{"compound": "TiN", "system": "W at the Ti position (W_Ti)", "method": "RPBE", "remark": "not checked against measurements", "isotropic principal value of the elastic dipole (positive if it expands the crystal) [eV]": 1.8}
{"compound": "clean m-HfO2(001)", "system": "surface O atom (bonded to 2 Hf, and to Ti of the adsorbate; 0.3 Å above the adsorbate-free surface's top heavy atom; one of 2 alike) beside reacted TiCl4 (split into Cl3Ti (on Hf and O) and Cl (on Hf)), coverage = 0.95/nm2", "method": "HSE06 ΔSCF on r²SCAN+rVV10 geometries", "remark": "its lab check passed, but had no case like this; the surface is metastable, as it has a lower form; other products may be lower", "core-level O 1s binding energy (from the vacuum level of the adsorbate-free surface, calibrated to one measured line) [eV]": 536.39, "core-level O 1s binding-energy shift (relative to the substrate's own line) [eV]": 0.34}
{"compound": "h-BN monolayer, free-standing, with a 21.8° tilt grain boundary of 5- and 7-membered rings with like-atom B-B bonds, and one Pb atom", "method": "HSE06+rVV10 on r²SCAN+rVV10 geometries", "remark": "not checked against measurements; assumes that the spin changes freely", "barrier to pass through the sheet from where it lands (from above) [eV]": 7.47, "barrier to pass through the sheet from where it lands (from below) [eV]": 7.47}
{"compound": "gas-phase dissociation Zr(NEtMe)⁺ (rearranged) → Zr + NEtMe⁺ (rearranged)", "method": "ωB97M-V//ωB97X-D3(BJ)", "remark": "not checked against measurements; an atom's spin-orbit lowering may be too small", "dissociation energy at 0 K [eV]": 2.92}
{"compound": "MoO2(CH3)I adsorbed on Mo(110)", "method": "optB88-vdW//rev-vdW-DF2", "remark": "the same calculation in rev-vdW-DF2 missed its lab check", "formation energy (against Mo(s), CH4(g), HI(g), H2O(g) and H2(g)) [eV]": -4.36}
{"compound": "H-covered Si0.5Ge0.5(100) surface (2×1, 1 H on each dimer atom)", "system": "etch step (*Ge)(*GeH)(*Si)SiH + HF(g) → (*GeH)(*Si)SiHF + *GeH (HF breaking the Si-Ge back bond), Si site with initial bond lengths Si–H 1.49 Å, Si–Si 2.36 Å, Si–Ge 2.40 and 2.45 Å, cleavage of the 2.40 Å bond, 1.22 nm² surface cell", "method": "transition-state theory on RPBE//r²SCAN+rVV10", "remark": "r2SCAN+rVV10 missed its lab check on barriers; one random arrangement of the alloy", "log10 of the rate of crossing the barrier in s⁻¹ (from the gas at 1 Torr, per free site, 25 °C)": -22.0, "log10 of the rate of crossing the barrier in s⁻¹ (from the gas at 1 Torr, per free site, 250 °C)": -11.2, "log10 of the rate of crossing the barrier in s⁻¹ (from the gas at 1 Torr, per free site, 600 °C)": -5.3}
{"compound": "GaAs", "system": "Pt at the Ga position (Pt_Ga), μ_tot(q = 0) = 1 μB, μ_tot(q = -1) = 0 μB", "method": "DFT-HSE06", "remark": "the spin is unsure; a lower electronic state was found; such values missed their lab check", "relaxation energy (charge 0, from the geometry of charge -1) [eV]": 0.19, "Huang Rhys factor (charge 0, from the geometry of charge -1)": 18, "effective phonon energy (charge 0, along the 0/-1 configuration coordinate) [meV]": 10, "relaxation energy (charge -1, from the geometry of charge 0) [eV]": 0.15, "Huang Rhys factor (charge -1, from the geometry of charge 0)": 16, "effective phonon energy (charge -1, along the 0/-1 configuration coordinate) [meV]": 9}
{"compound": "the reaction SiCl3OC(CH3)(CHC(CH3)(O))* → SiCl2OC(CH3)(CHC(CH3)(O))* + Cl* on Co/Si-terminated CoSi(100)", "method": "harmonic transition-state theory on optB88-vdW//rev-vdW-DF2", "remark": "the same calculation in rev-vdW-DF2 missed its lab check on barriers", "log10 of the backward rate constant in s⁻¹ (300 °C, per site at unit coverages)": -3.4, "log10 of the reaction probability per collision from the gas (300 °C)": 0.0}
{"compound": "reaction Rh(acac)* → Rh(CH3C(O)CHC(CH2)O)* + H* on Rh(211)", "system": "acac: acetylacetonate", "method": "r²SCAN+rVV10//rev-vdW-DF2", "remark": "the same calculation in rev-vdW-DF2 missed its lab check; the slab's lower magnetic state isn't used", "activation barrier from the adsorbed reactant [eV]": 0.42}
{"compound": "4H-SiC", "system": "F–N defect pair (F_C–N_C), ground-state configuration in each charge state", "method": "DFT-HSE06", "remark": "it may have changed its form; not checked against measurements", "transition level above the valence band top at -1% strain under uniaxial stress along [100] in the most favourable orientation (0/-1) [eV]": 2.997}
{"compound": "InN", "space_group": "P6_3mc", "system": "S_N at the inversion domain boundary with the IDB* structure on the (10-10) plane, q = +1", "method": "DFT-r2SCAN", "remark": "not checked against measurements", "segregation energy (on the site nearest the fault plane, negative if bound) [eV]": -0.024, "segregation energy (on the lowest site near the fault, negative if bound) [eV]": -0.047}
{"compound": "SrPt3Al2", "space_group": "P6/mmm", "system": "r2SCAN structure", "method": "r²SCAN + Boltzmann transport with a constant mean free path", "remark": "this method missed its lab check; the bands' parts of the mean Hall coefficient nearly cancel, so unequal scattering could change even its sign; so anisotropic that a polycrystal's value can lie far from the mean", "ordinary weak-field Hall coefficient at 295 K (negative if electron-like) (field along a) [×10⁻¹⁰ m³/C]": 4.16, "ordinary weak-field Hall coefficient at 295 K (negative if electron-like) (field along c) [×10⁻¹⁰ m³/C]": -8.45, "ordinary weak-field Hall coefficient at 295 K (negative if electron-like) (averaged over directions) [×10⁻¹⁰ m³/C]": -0.043}
{"compound": "reaction N2* → 2 N* on Si-terminated hexagonal MoSi2(10-11)", "method": "rev-vdW-DF2", "N-N distance in the transition state (breaking bond) [Å]": 2.01, "magnitude of the transition state's imaginary frequency (rigid slab) [cm-1]": 287, "net Bader charge on the adsorbate in the transition state [e]": -3.35, "zero-point correction to the forward barrier [eV]": -0.04}
{"compound": "gaseous IrOBr4", "system": "name: tetrabromooxoiridium", "method": "binary-encounter-Bethe (BEB) theory on Hartree-Fock orbitals with an ωB97M-V threshold", "remark": "not checked against measurements; its ionization threshold is unsure; Hartree-Fock's electronic state may differ from DFT's", "total electron-impact ionization cross section at 70 eV [Å²]": 20.4, "total electron-impact ionization cross section at 100 eV [Å²]": 19.5, "total electron-impact ionization cross section at 200 eV [Å²]": 15.2, "total electron-impact ionization cross section at 500 eV [Å²]": 8.81, "total electron-impact ionization cross section at 1000 eV [Å²]": 5.32}
{"compound": "monoclinic ZrO2", "space_group": "P2_1/c", "system": "O site, CN = 4", "method": "DFT-PBEsol", "distance from O to Zr (the 4th nearest Zr) [Å]": 2.25, "stretching force constant between O and Zr (the 4th nearest Zr) [eV/Å²]": 0.0, "distance from O to O (the nearest O) [Å]": 2.54, "stretching force constant between O and O (the nearest O) [eV/Å²]": 4.3, "distance from O to O (the 2nd nearest O) [Å]": 2.58, "stretching force constant between O and O (the 2nd nearest O) [eV/Å²]": 3.8}
{"compound": "MgO", "system": "La at the Mg position (La_Mg), N_defect = 1e20 cm^-3, charge state +1, free-carrier scattering omitted", "method": "HSE06 (partly with r²SCAN force constants) + T-matrix and Boltzmann transport", "remark": "the same calculation in r2SCAN missed its lab check on dopants that give free carriers; the defect's scattering is probably a little low", "mean phonon-defect scattering rate (2 THz) [ns⁻¹]": 3.2, "mean phonon-defect scattering rate (3 THz) [ns⁻¹]": 55, "mean phonon-defect scattering rate (4 THz) [ns⁻¹]": 420, "mean phonon-defect scattering rate (6 THz) [ns⁻¹]": 94, "mean phonon-defect scattering rate (8 THz) [ns⁻¹]": 170, "mean phonon-defect scattering rate (12 THz) [ns⁻¹]": 240}